formula, space group, functional, plasma energy ħω_p [eV], rms electron group velocity at EF [×10⁵ m/s], ρλ [×10⁻¹⁶ Ω m²], plasma frequency along the direction where it is lowest [eV], Drude plasma energy (maximum over directions) [eV], best-axis ρλ [×10⁻¹⁶ Ω m²]
rhombohedral Zr₂Nb₃W, R3̄m, r²SCAN, 4.60, 3.22, 8.20, 4.45, 4.88, 7.70
tetragonal ordered Mg₄.₅Zn₀.₅Ga, P4/mmm, r²SCAN, 7.19, 10.5, 10.3, 6.86, 7.35, 9.89